Relaxed structures from a DFT study of Al(CH3)3 adsorbed on Ru(0001) precovered with 11.8 F per nm²

They can include metastable forms and reference structures, such as a clean host or a free molecule. Learned potentials proposed many of the starting structures, and made any amorphous part.

A slab (AlC3F12H9Ru64), relaxed in rev-vdW-DF2 with the first 32 atoms held:
89
Lattice="10.8425 0 0 -5.4212 9.3898 0 0 0 25" pbc="T T F"
Ru 0 1.565 6
Ru 2.711 1.565 6
Ru 5.421 1.565 6
Ru 8.132 1.565 6
Ru -1.355 3.912 6
Ru 1.355 3.912 6
Ru 4.066 3.912 6
Ru 6.777 3.912 6
Ru -2.711 6.26 6
Ru 0 6.26 6
Ru 2.711 6.26 6
Ru 5.421 6.26 6
Ru -4.066 8.607 6
Ru -1.355 8.607 6
Ru 1.355 8.607 6
Ru 4.066 8.607 6
Ru 1.355 0.783 8.138
Ru 4.066 0.783 8.138
Ru 6.777 0.783 8.138
Ru 9.487 0.783 8.138
Ru 0 3.13 8.138
Ru 2.711 3.13 8.138
Ru 5.421 3.13 8.138
Ru 8.132 3.13 8.138
Ru -1.355 5.477 8.138
Ru 1.355 5.477 8.138
Ru 4.066 5.477 8.138
Ru 6.777 5.477 8.138
Ru -2.711 7.825 8.138
Ru 0 7.825 8.138
Ru 2.711 7.825 8.138
Ru 5.421 7.825 8.138
Ru 0.007 1.568 10.273
Ru 2.707 1.567 10.275
Ru 5.431 1.569 10.275
Ru 8.13 1.565 10.274
Ru -1.351 3.91 10.297
Ru 1.356 3.904 10.274
Ru 4.07 3.909 10.29
Ru 6.777 3.904 10.274
Ru -2.703 6.263 10.274
Ru -0.001 6.261 10.275
Ru 2.718 6.263 10.273
Ru 5.42 6.26 10.273
Ru -4.061 8.604 10.291
Ru -1.354 8.597 10.274
Ru 1.36 8.605 10.293
Ru 4.067 8.599 10.272
Ru 1.355 0.793 12.315
Ru 4.068 0.782 12.319
Ru 6.773 0.794 12.318
Ru 9.49 0.781 12.324
Ru 2.706 3.126 12.314
Ru 5.456 3.107 12.345
Ru 8.122 3.126 12.322
Ru -1.357 5.487 12.322
Ru 1.358 5.474 12.324
Ru 4.065 5.483 12.318
Ru 6.78 5.476 12.324
Ru -2.667 7.804 12.345
Ru -0.014 7.822 12.319
Ru 5.41 7.821 12.318
Ru 0.04 3.105 12.352
Ru 2.756 7.799 12.35
F -1.31 3.891 13.893
F 4.122 3.874 13.907
F 4.057 7.048 13.94
F -4.017 8.582 13.893
F 1.397 8.565 13.885
F 1.351 2.339 13.955
F 6.742 2.346 13.954
F -1.365 7.087 13.962
F 9.495 0.777 14.236
F 1.365 5.468 14.236
F 6.784 5.48 14.236
F 4.063 0.778 14.396
Al 4.142 0.754 16.212
H 2.482 2.798 16.227
H -2.609 8.011 16.25
H 6.713 0.87 16.256
H 4.241 3.256 16.38
H 0.748 8.579 16.432
H -3.806 9.378 16.393
C 5.951 0.228 16.727
C 3.431 2.6 16.737
C -2.86 8.961 16.75
H 6.08 0.3 17.82
H 3.327 2.622 17.828
H -2.831 8.876 17.843

A slab (AlC3F12H9Ru64), relaxed in rev-vdW-DF2 with the first 32 atoms held:
89
Lattice="10.8425 0 0 -5.4212 9.3898 0 0 0 25" pbc="T T F"
Ru 0 1.565 6
Ru 2.711 1.565 6
Ru 5.421 1.565 6
Ru 8.132 1.565 6
Ru -1.355 3.912 6
Ru 1.355 3.912 6
Ru 4.066 3.912 6
Ru 6.777 3.912 6
Ru -2.711 6.26 6
Ru 0 6.26 6
Ru 2.711 6.26 6
Ru 5.421 6.26 6
Ru -4.066 8.607 6
Ru -1.355 8.607 6
Ru 1.355 8.607 6
Ru 4.066 8.607 6
Ru 1.355 0.783 8.138
Ru 4.066 0.783 8.138
Ru 6.777 0.783 8.138
Ru 9.487 0.783 8.138
Ru 0 3.13 8.138
Ru 2.711 3.13 8.138
Ru 5.421 3.13 8.138
Ru 8.132 3.13 8.138
Ru -1.355 5.477 8.138
Ru 1.355 5.477 8.138
Ru 4.066 5.477 8.138
Ru 6.777 5.477 8.138
Ru -2.711 7.825 8.138
Ru 0 7.825 8.138
Ru 2.711 7.825 8.138
Ru 5.421 7.825 8.138
Ru 0 1.576 10.285
Ru 2.718 1.572 10.252
Ru 5.444 1.572 10.291
Ru 8.138 1.562 10.284
Ru -1.354 3.902 10.284
Ru 1.363 3.93 10.268
Ru 4.074 3.917 10.259
Ru 6.776 3.914 10.294
Ru -2.705 6.263 10.273
Ru 0.02 6.26 10.265
Ru 2.717 6.268 10.284
Ru 5.438 6.265 10.283
Ru -4.058 8.615 10.263
Ru -1.337 8.607 10.263
Ru 1.368 8.598 10.271
Ru 4.08 8.611 10.295
Ru 4.022 0.749 12.28
Ru 6.789 0.719 12.344
Ru 1.375 0.782 12.312
Ru 2.705 3.106 12.293
Ru 0.045 3.17 12.335
Ru 4.105 5.433 12.317
Ru -1.316 5.486 12.294
Ru 6.842 5.49 12.335
Ru -2.715 7.817 12.291
Ru 5.445 7.831 12.313
Ru 9.507 0.839 12.356
Ru 8.177 3.142 12.404
Ru 5.372 3.177 12.364
Ru 1.395 5.511 12.378
Ru -0.024 7.82 12.354
Ru 2.674 7.884 12.361
F 0.005 0.113 13.915
F 2.777 0.188 13.947
F 5.672 1.724 13.915
F 4.088 7.037 13.886
F 8.687 1.937 13.994
F 7.381 4.225 13.972
F 4.818 4.454 14.024
F -3.771 7 13.971
F 2.266 8.95 14.082
F 2.788 2.827 14.193
F 0.097 3.135 14.258
F -1.353 5.443 14.414
H 2.802 4.957 14.519
C 1.815 5.444 14.537
C -0.281 8.167 14.504
H -0.342 9.264 14.584
H -1.226 7.885 15.018
H 1.31 4.631 15.12
H 2.089 6.343 15.138
H 0.631 8.072 15.147
Al 0.003 6.173 15.177
C -0.116 6.1 17.105
H -0.095 5.054 17.452
H -1.058 6.542 17.464
H 0.711 6.629 17.602

A slab (AlC3F12H9Ru64), relaxed in rev-vdW-DF2 with the first 32 atoms held:
89
Lattice="10.8425 0 0 -5.4212 9.3898 0 0 0 25" pbc="T T F"
Ru 0 1.565 6
Ru 2.711 1.565 6
Ru 5.421 1.565 6
Ru 8.132 1.565 6
Ru -1.355 3.912 6
Ru 1.355 3.912 6
Ru 4.066 3.912 6
Ru 6.777 3.912 6
Ru -2.711 6.26 6
Ru 0 6.26 6
Ru 2.711 6.26 6
Ru 5.421 6.26 6
Ru -4.066 8.607 6
Ru -1.355 8.607 6
Ru 1.355 8.607 6
Ru 4.066 8.607 6
Ru 1.355 0.783 8.138
Ru 4.066 0.783 8.138
Ru 6.777 0.783 8.138
Ru 9.487 0.783 8.138
Ru 0 3.13 8.138
Ru 2.711 3.13 8.138
Ru 5.421 3.13 8.138
Ru 8.132 3.13 8.138
Ru -1.355 5.477 8.138
Ru 1.355 5.477 8.138
Ru 4.066 5.477 8.138
Ru 6.777 5.477 8.138
Ru -2.711 7.825 8.138
Ru 0 7.825 8.138
Ru 2.711 7.825 8.138
Ru 5.421 7.825 8.138
Ru 2.719 1.571 10.245
Ru 5.451 1.577 10.246
Ru 0.007 1.572 10.265
Ru 8.144 1.576 10.278
Ru -1.342 3.928 10.278
Ru 1.375 3.94 10.252
Ru 4.096 3.933 10.285
Ru 6.792 3.919 10.306
Ru -2.697 6.262 10.277
Ru 0.024 6.272 10.266
Ru 2.721 6.278 10.263
Ru 5.435 6.264 10.279
Ru -4.053 8.61 10.263
Ru -1.316 8.599 10.251
Ru 1.384 8.609 10.293
Ru 4.085 8.617 10.313
Ru 1.392 0.806 12.332
Ru 4.067 0.798 12.254
Ru 0.085 3.136 12.278
Ru 2.736 3.115 12.27
Ru -1.306 5.516 12.318
Ru -2.663 7.901 12.277
Ru 6.749 0.843 12.363
Ru 9.5 0.88 12.366
Ru 5.463 3.073 12.363
Ru 8.265 3.116 12.382
Ru 1.385 5.434 12.374
Ru 4.033 5.554 12.376
Ru 6.825 5.594 12.379
Ru 2.744 7.767 12.388
Ru 5.523 7.79 12.369
Ru -0.004 7.87 12.379
F 7.468 4.316 13.881
F 4.781 4.365 13.909
F 2.303 9.146 13.931
F 4.954 9.116 13.887
F 3.524 2.016 13.972
F 6.197 1.952 14.029
F 0.818 2.163 13.979
F 9.024 2.152 14.034
F 6.338 6.73 14.033
F -3.122 8.978 13.99
F 3.603 6.806 14.058
H 4.648 0.161 14.387
H 2.448 3.904 14.387
C 1.746 4.758 14.446
F -1.211 5.569 14.494
C -0.378 8.521 14.457
Al 0.3 6.429 14.743
H 0.906 4.298 15.002
H -1.192 8.031 15.026
H 2.326 5.458 15.068
H 0.524 8.679 15.071
C 0.773 6.684 16.621
H 1.73 7.223 16.717
H 0.882 5.721 17.142
H 0.008 7.272 17.15

A slab (AlC3F12H9Ru64), relaxed in rev-vdW-DF2 with the first 32 atoms held:
89
Lattice="10.8425 0 0 -5.4212 9.3898 0 0 0 25" pbc="T T F"
Ru 0 1.565 6
Ru 2.711 1.565 6
Ru 5.421 1.565 6
Ru 8.132 1.565 6
Ru -1.355 3.912 6
Ru 1.355 3.912 6
Ru 4.066 3.912 6
Ru 6.777 3.912 6
Ru -2.711 6.26 6
Ru 0 6.26 6
Ru 2.711 6.26 6
Ru 5.421 6.26 6
Ru -4.066 8.607 6
Ru -1.355 8.607 6
Ru 1.355 8.607 6
Ru 4.066 8.607 6
Ru 1.355 0.783 8.138
Ru 4.066 0.783 8.138
Ru 6.777 0.783 8.138
Ru 9.487 0.783 8.138
Ru 0 3.13 8.138
Ru 2.711 3.13 8.138
Ru 5.421 3.13 8.138
Ru 8.132 3.13 8.138
Ru -1.355 5.477 8.138
Ru 1.355 5.477 8.138
Ru 4.066 5.477 8.138
Ru 6.777 5.477 8.138
Ru -2.711 7.825 8.138
Ru 0 7.825 8.138
Ru 2.711 7.825 8.138
Ru 5.421 7.825 8.138
Ru 0.009 1.569 10.286
Ru 2.709 1.563 10.259
Ru 5.434 1.568 10.265
Ru 8.144 1.565 10.261
Ru -1.349 3.915 10.287
Ru 1.36 3.932 10.282
Ru 4.077 3.918 10.261
Ru 6.797 3.923 10.302
Ru -2.703 6.262 10.286
Ru 0.002 6.259 10.284
Ru 2.716 6.271 10.266
Ru 5.429 6.266 10.26
Ru -4.057 8.609 10.288
Ru -1.334 8.602 10.282
Ru 1.369 8.602 10.268
Ru 4.087 8.617 10.278
Ru 1.384 0.8 12.316
Ru 4.072 0.802 12.28
Ru 6.762 0.779 12.306
Ru 2.736 3.131 12.282
Ru 5.364 3.097 12.314
Ru 0.028 3.184 12.324
Ru 4.059 5.462 12.302
Ru 6.729 5.568 12.347
Ru -2.647 7.82 12.32
Ru 2.735 7.838 12.31
Ru 9.465 0.844 12.358
Ru 8.194 3.041 12.352
Ru -1.316 5.501 12.416
Ru 1.399 5.507 12.368
Ru 0.046 7.849 12.369
Ru 5.465 7.772 12.36
F 6.855 3.947 13.785
F 4.137 2.413 13.949
F -2.746 9.334 13.949
F 5.201 9.262 13.875
F 9.007 1.969 14.023
F 1.272 2.345 13.952
F -0.87 4.288 14.027
F -2.149 6.496 14.025
F 6.206 6.811 14.021
F 6.67 1.026 14.227
F 4.225 5.265 14.224
F 2.916 7.944 14.427
C 1.548 5.229 14.529
C -0.122 8.114 14.53
H 1.607 4.129 14.598
H -1.045 8.713 14.601
H 2.526 5.434 15.037
H 0.544 8.858 15.039
H 0.629 5.357 15.148
H -0.468 7.252 15.147
Al 1.59 7.178 15.23
C 1.72 7.254 17.157
H 2.651 6.781 17.508
H 1.73 8.297 17.51
H 0.882 6.744 17.655

A slab (AlC3F12H9Ru64), relaxed in rev-vdW-DF2 with the first 32 atoms held:
89
Lattice="10.8425 0 0 -5.4212 9.3898 0 0 0 25" pbc="T T F"
Ru 0 1.565 6
Ru 2.711 1.565 6
Ru 5.421 1.565 6
Ru 8.132 1.565 6
Ru -1.355 3.912 6
Ru 1.355 3.912 6
Ru 4.066 3.912 6
Ru 6.777 3.912 6
Ru -2.711 6.26 6
Ru 0 6.26 6
Ru 2.711 6.26 6
Ru 5.421 6.26 6
Ru -4.066 8.607 6
Ru -1.355 8.607 6
Ru 1.355 8.607 6
Ru 4.066 8.607 6
Ru 1.355 0.783 8.138
Ru 4.066 0.783 8.138
Ru 6.777 0.783 8.138
Ru 9.487 0.783 8.138
Ru 0 3.13 8.138
Ru 2.711 3.13 8.138
Ru 5.421 3.13 8.138
Ru 8.132 3.13 8.138
Ru -1.355 5.477 8.138
Ru 1.355 5.477 8.138
Ru 4.066 5.477 8.138
Ru 6.777 5.477 8.138
Ru -2.711 7.825 8.138
Ru 0 7.825 8.138
Ru 2.711 7.825 8.138
Ru 5.421 7.825 8.138
Ru 5.437 1.577 10.25
Ru 4.082 3.928 10.249
Ru 0.01 1.565 10.281
Ru 2.708 1.571 10.26
Ru 8.156 1.568 10.255
Ru -1.339 3.914 10.301
Ru 1.36 3.93 10.277
Ru 6.804 3.916 10.302
Ru -2.695 6.26 10.274
Ru 0.003 6.259 10.28
Ru 2.714 6.273 10.265
Ru 5.432 6.269 10.255
Ru -4.061 8.612 10.305
Ru -1.34 8.597 10.256
Ru 1.367 8.606 10.263
Ru 4.087 8.613 10.28
Ru 4.107 0.764 12.257
Ru 6.777 0.812 12.287
Ru 0.09 3.127 12.338
Ru 5.36 3.116 12.316
Ru 2.781 3.157 12.268
Ru 4.058 5.49 12.297
Ru 6.734 5.581 12.339
Ru -2.646 7.798 12.327
Ru 2.703 7.836 12.32
Ru 9.473 0.827 12.387
Ru 1.402 0.88 12.383
Ru 8.213 3.034 12.351
Ru 1.401 5.489 12.38
Ru -1.348 5.574 12.413
Ru 5.449 7.776 12.383
Ru 0.019 7.915 12.375
F 6.89 3.975 13.762
F -0.881 4.264 13.924
F 4.808 9.022 13.922
F -3.291 9.106 13.938
F 9.098 1.992 14.014
F 1.045 2.154 14.021
F 4.044 2.708 13.994
F 6.298 6.781 14
F -2.026 6.482 14.102
H 4.416 0.48 14.213
F 6.813 1.187 14.183
F 4.253 5.418 14.203
C -0.528 8.839 14.275
H 2.149 4.024 14.477
C 1.661 5.007 14.539
F 2.558 7.883 14.48
Al 1.046 7.024 14.727
H -1.281 8.249 14.808
H 0.31 9.151 14.921
H 0.738 4.798 15.103
H 2.434 5.538 15.134
H -0.644 6.532 16.581
C 0.358 6.988 16.552
H 0.287 7.992 16.994
H 1.02 6.381 17.188

A slab (AlC3F12H9Ru64), relaxed in rev-vdW-DF2 with the first 32 atoms held:
89
Lattice="10.8425 0 0 -5.4212 9.3898 0 0 0 27.5" pbc="T T F"
Ru 0 1.565 6
Ru 2.711 1.565 6
Ru 5.421 1.565 6
Ru 8.132 1.565 6
Ru -1.355 3.912 6
Ru 1.355 3.912 6
Ru 4.066 3.912 6
Ru 6.777 3.912 6
Ru -2.711 6.26 6
Ru 0 6.26 6
Ru 2.711 6.26 6
Ru 5.421 6.26 6
Ru -4.066 8.607 6
Ru -1.355 8.607 6
Ru 1.355 8.607 6
Ru 4.066 8.607 6
Ru 1.355 0.783 8.138
Ru 4.066 0.783 8.138
Ru 6.777 0.783 8.138
Ru 9.487 0.783 8.138
Ru 0 3.13 8.138
Ru 2.711 3.13 8.138
Ru 5.421 3.13 8.138
Ru 8.132 3.13 8.138
Ru -1.355 5.477 8.138
Ru 1.355 5.477 8.138
Ru 4.066 5.477 8.138
Ru 6.777 5.477 8.138
Ru -2.711 7.825 8.138
Ru 0 7.825 8.138
Ru 2.711 7.825 8.138
Ru 5.421 7.825 8.138
Ru -0.003 1.566 10.273
Ru 2.717 1.568 10.272
Ru 5.419 1.567 10.274
Ru 8.139 1.568 10.274
Ru -1.355 3.905 10.272
Ru 1.361 3.91 10.299
Ru 4.067 3.905 10.272
Ru 6.781 3.909 10.297
Ru -2.713 6.261 10.273
Ru 0.006 6.263 10.271
Ru 2.708 6.261 10.272
Ru 5.429 6.263 10.272
Ru -4.065 8.6 10.272
Ru -1.35 8.604 10.298
Ru 1.356 8.6 10.273
Ru 4.071 8.605 10.294
Ru 1.356 0.781 12.323
Ru 4.061 0.801 12.322
Ru 6.779 0.779 12.325
Ru 9.485 0.792 12.32
Ru -0.021 3.124 12.322
Ru 5.408 3.126 12.322
Ru -1.353 5.477 12.324
Ru 1.35 5.499 12.321
Ru 4.068 5.477 12.322
Ru 6.774 5.49 12.321
Ru -2.728 7.819 12.322
Ru 2.702 7.823 12.318
Ru 2.77 3.095 12.356
Ru 8.184 3.102 12.355
Ru 0.055 7.791 12.352
Ru 5.468 7.798 12.353
F 9.478 2.357 13.949
F 1.416 3.884 13.867
F 6.827 3.872 13.879
F 6.769 7.051 13.945
F -1.298 8.588 13.871
F 4.114 8.58 13.888
F 4.056 2.35 13.953
F 1.343 7.044 13.955
F 1.359 0.782 14.232
F 6.783 0.761 14.243
F -1.34 5.479 14.235
F 4.062 5.475 14.233
H 3.034 7.217 16.097
H -0.224 8.865 16.262
H -0.154 7.09 16.396
C -0.147 8.025 16.974
C 3.192 7.508 17.144
H 4.016 8.237 17.199
H 3.496 6.611 17.708
H -1.013 8.057 17.651
Al 1.558 8.271 17.943
H 7.2 0.974 19.38
C 1.629 9.296 19.617
H 0.698 9.222 20.198
H 2.469 8.987 20.258
